[SevenNet-l3i5 (machine-learned potential)] scandium titanium indium carbide (ScTi2InC) (P4/mmm), neutral carbon monovacancy (V_C), 30-atom cell, from the pure elements: formation energy E_f = 2.3 eV
[r2SCAN+rVV10] sodium nickel vanadium fluoride (Na2NiVF7) (Imma), neutral fluorine monovacancy (v_F) (next to 1 V), 44-atom cell, from the pure elements (remark: not the ground state; doubtful: it includes the strain energy of another functional's geometry): formation energy E_f = 5.4 eV
[LDA] La4As3Se (P2/c), neutral selenium monovacancy (V_Se), 32-atom cell, from the pure elements (remark: doubtful: it includes the strain energy of another functional's geometry): formation energy E_f = 4.9 eV
[PBEsol] Mg3Y3Rh2Zn intermetallic (P31m), neutral interstitial oxygen atom (O_i), 27-atom cell, from the pure elements: formation energy E_f = -4.2 eV